Simulation summary

the a-ZrO2–largely disordered ReSc interface, interfacial oxygen 2 nm⁻² was studied in DFT-r2SCAN (remark: a learned potential made the glass), where its metal work function after separation from the dielectric equals 3.328 eV and its unrelaxed work of separation equals 5.114 J m⁻².
Within r²SCAN+rVV10 with HSE06 band edges, the orthorhombic CsS(101)/rhombohedral NaInSe2(10-11) heterojunction is found to have a valence band discontinuity ΔE_v (positive if higher in CsS) of 1.06 eV and a conduction band discontinuity ΔE_c (positive if higher in CsS) of 1.98 eV.
Within r²SCAN+rVV10 with HSE06 band edges, P2/c NiWO4(120) on Fm-3m ZrO2(110) is found to have a valence band discontinuity ΔE_v (positive if higher in NiWO4) of 0.18 eV and a conduction band discontinuity ΔE_c (positive if higher in NiWO4) of -0.93 eV.
Within r²SCAN+rVV10, face-centered cubic gold(111) covered by monoclinic HZO(102) (remark: this method missed its lab check) is found to have a zero-frequency relative permittivity of the film in the normal direction of 21.2.
Within DFT-HSE06, the cubic aluminum antimonide (110)/cubic zinc telluride (110) heterojunction is found to have a valence band discontinuity ΔE_v (positive if higher in AlSb) of 0.54 eV.
Within r²SCAN+rVV10, rhombohedral molybdenum disulfide (0001) covered by tetragonal cadmium tin phosphide (110) is found to have a W_sep of 0.26 J m⁻², a shortest distance across the interface of 3.10 Å and an interfacial dipole of -0.07 eV.
Within HSE06 + spin-orbit coupling, the InxAl1−xAs (x = 0.1875)/AlAs1−xSbx (x = 0.1875) interface (substrate: In0.75Al0.25P(001)) is found to have a conduction band discontinuity ΔE_c (positive if higher in AlAs0.8125Sb0.1875) of -0.107 eV, a valence band discontinuity ΔE_v (positive if higher in In0.1875Al0.8125As) of -0.187 eV, a calculated energy gap of In0.1875Al0.8125As of 1.918 eV and a calculated energy gap of AlAs0.8125Sb0.1875 of 1.624 eV.
Within DFT-r2SCAN, the a-HfO2–crystalline AlTa interface, interfacial oxygen 2 nm⁻² (remark: a learned potential made the glass; this method failed its lab check) is found to have an effective gate work function φ_m,eff of 3.704 eV.
orthorhombic germanium selenide (100) covered by rhombohedral diyttrium carbide (0001) was studied in r²SCAN+rVV10 (remark: this method failed a lab check: work of separation), where its W_sep equals 2.08 J m⁻².
Within HSE06 + spin-orbit coupling, the gallium arsenide/Ge1−xSnx (x = 0.03125) interface (substrate: GaAs(110)) is found to have a valence band discontinuity ΔE_v (positive if higher in GaAs) of -0.650 eV, a calculated energy gap of GaAs of 1.304 eV and a calculated energy gap of Ge0.96875Sn0.03125 of 0.579 eV.
Fddd Sc2S3(001) on I-42d CuBSe2(101) was studied in r²SCAN+rVV10, where its W_sep equals 0.68 J m⁻², its shortest distance across the interface equals 2.17 Å and its interfacial dipole equals -0.18 eV.
Within r²SCAN with HSE06 band edges, a ScCu/zinc oxide (000-1) Schottky contact (remark: this method failed its lab check) is found to have a Φ_Bn of -0.60 eV and a Φ_Bp of 3.10 eV.
S in place of Ge or Si at the interface of Ge on Si(111) (1.95×10¹⁴ per cm²) was studied in DFT-HSE06, where its energy with respect to the main interfacial site when replacing Si in the silicon interior equals 0.03 eV, its ΔE (substituting for Si in Si atomic layer 3, relative to the main interface site) equals 0.03 eV, its substitutional impurity energy in the second atomic plane of silicon, referenced to the principal interface site equals 0.00 eV and its energy with respect to the main interfacial site when replacing Ge in the germanium interior equals 0.47 eV.
an Yb3Si5/InAlAs2(001) Schottky contact was studied in r²SCAN with HSE06 band edges (remark: this method failed a lab check: a barrier's change between two contacts on one III–V crystal; this method failed a lab check: a barrier's change between two nitrides or other such compounds on Si or Ge), where its Φ_Bn equals 0.28 eV and its Φ_Bp equals 1.08 eV.
cubic TiIr3(110) covered by cubic hafnium nitride (100) was studied in r²SCAN+rVV10, where its W_sep equals 3.72 J m⁻², its shortest distance across the interface equals 2.29 Å and its contact potential difference Φ(HfN) − Φ(TiIr3) equals -2.56 eV.
P-3m1 PtSe2(0001) on Fm-3m Li2O(111) was studied in r²SCAN+rVV10, where its shortest distance across the interface equals 2.72 Å and its interfacial dipole equals 0.97 eV.
Within r²SCAN+rVV10, NaCl-type terbium nitride (100) covered by C-type lutetium oxide (100) is found to have a W_sep of 1.34 J m⁻², a shortest distance across the interface of 2.12 Å and an interfacial dipole of -0.61 eV.
Within HSE06 + spin-orbit coupling, the In0.5Ga0.5As0.625Sb0.375/In0.125Al0.125Ga0.75Sb interface (substrate: GaSb(001)) is found to have a conduction band discontinuity ΔE_c (positive if higher in In0.125Al0.125Ga0.75Sb) of 0.667 eV, a valence band discontinuity ΔE_v (positive if higher in In0.5Ga0.5As0.625Sb0.375) of -0.249 eV, a calculated energy gap of In0.5Ga0.5As0.625Sb0.375 of 0.216 eV and a calculated energy gap of In0.125Al0.125Ga0.75Sb of 0.634 eV.
Within r²SCAN+rVV10, I-42m Cu2ZnGeS4(110) on C2/c Lu2SiO5(20-1) is found to have a W_sep of 0.78 J m⁻², a shortest distance across the interface of 1.86 Å and an interfacial dipole of 1.06 eV.
Within r²SCAN+rVV10, R-3c TeO3(10-11) on Pnma SrCaSi(100) is found to have a W_sep of 7.77 J m⁻², a shortest distance across the interface of 1.70 Å and an interfacial dipole of 6.28 eV.
Within r²SCAN+rVV10, gold(111) bonded to TiSi-terminated pentatitanium trisilicide (0001) is found to have an interface distance d_int of 2.13 Å.
the orthorhombic BaB2Se6(001)/tetragonal zinc tin arsenide (100) heterojunction was studied in r²SCAN+rVV10 with HSE06 band edges, where its valence band discontinuity ΔE_v (positive if higher in BaB2Se6) equals -1.59 eV and its conduction band discontinuity ΔE_c (positive if higher in BaB2Se6) equals 0.36 eV.
Within r²SCAN+rVV10, I-4 Zr3Te(100) on Pm-3m SrZrO3(100) is found to have a shortest distance across the interface of 2.19 Å and an interfacial dipole of 1.42 eV.
In0.4375Al0.5625As0.9375P0.0625/InAs0.4375P0.5625 on InP(001) was studied in HSE06 + spin-orbit coupling, where its conduction band discontinuity ΔE_c (positive if higher in InAs0.4375P0.5625) equals -0.548 eV, its valence band discontinuity ΔE_v (positive if higher in In0.4375Al0.5625As0.9375P0.0625) equals -0.130 eV, its calculated energy gap of In0.4375Al0.5625As0.9375P0.0625 equals 1.575 eV and its calculated energy gap of InAs0.4375P0.5625 equals 0.896 eV.